- HfTi4N5 (110) surface (I4/mmm, tetragonal), 8.6 Å slab: DFT (r2SCAN) average DOS within approximately ±0.2 eV of the Fermi level 0.461 states/eV per atom